clean iridium (111) surface, ordered monolayer of the thiol C6H5F9S (R-SH → RS* + ½ H2, R = 1H,1H,2H,2H-perfluorohexyl), 2.62 molecules per nm², 1 per cell; r2SCAN+rVV10 on rev-vdW-DF2 geometries (remark: this kind of calculation missed its lab check; such changes were mostly too negative); ΔΦ: -0.51 eV
silicon dangling bond back-bonded to three oxygen atoms near the interface of SiO2 with Si(110), 4.3 Å into the amorphous SiO2 from interface 2, total charge 0, reaction: Si-H + HF → Si-F + H2; HSE06 (remark: one path at one site in one model; the reactants have a lower arrangement; not checked against measurements); energy of the reaction's starting structure, taking the isolated uncharged passivated site plus HF in vacuum as zero: 0.20 eV
HCOOH* → COOH* + H* on Ru(0001) at a TMM precoverage of 2.9 nm⁻², 1.02 nm² cell, tmm: trimethylenemethane; RPBE//rev-vdW-DF2 (remark: not checked against measurements); ΔE_rxn (species adsorbed separately): -0.58 eV
bilayer of BiTeBr (Br-Bi-Te from the bottom) on BiTeBr (Te-Bi-Br from the bottom) sliding from AbC AbC to AbC BcA stacking, sites lettered from the bottom, anions in capitals; LDA (remark: not checked against measurements; the LDA lacks long-range dispersion); interlayer binding energy for AbC AbC stacking: 8.48 meV/Å^2
MgZn3Se4 (space group P-43m), W on Mg's site, an ordered alloy; DD-RSH-CAM; zero-phonon line energy E_ZPL for capture of an electron by the defect with charge +2: 1.74 eV; relaxation energy for electron capture in charge state +2: 0.42 eV; mean phonon energy ħω for electron capture at q = +2: 22 meV; lower limit on the Huang–Rhys factor for electron capture by a center of charge +2: 19.2; classical barrier for nonradiative electron capture in the +2 charge state: 1.03 eV; luminescence band maximum for radiative capture of an electron by the defect with charge +2: 1.32 eV
reaction Pt(CH3)2(cod)(g) + 1/2 CH3OH(g) → Pt(s) + 5 C2H2(g) + 1/2 CO(g) + 5 H2(g), cod: 1,5-cyclooctadiene; CCSD(T) with measured sublimation enthalpies; ΔrH(298 K): 11.06 eV
wurtzite AlN (space group P63mc), Li on Al's site next to Zn on Al's site, charge -1, spin 1, about Cs symmetry, nucleus: Al with 4 N at 1.86 to 1.91 Å, 4.63 Å from the atom with the most spin, mean of 4 alike; PBEsol on HSE06 geometries (remark: the isotropic part lacks core polarization); ²⁷Al Fermi contact coupling A_iso: -10.7 MHz; ²⁷Al anisotropic hyperfine constant b (A∥ = a + 2b): 0.48 MHz
amorphous Ga2O3, Ga atom (bonded to 4 O; 3.66 Å from the defect) at an O vacancy (charge +2; the missing O was bonded to 3 Ga; nearest metals Ga at 2.2 Å, Ga at 2.5 Å, Ga at 2.5 Å, Ga at 3.0 Å and Ga at 3.6 Å); LAK on r2SCAN geometries (remark: such values missed their lab check; a learned potential made the glass; the sign means little, as η is near 1); ⁷¹Ga QCC (C_Q): -15.9 MHz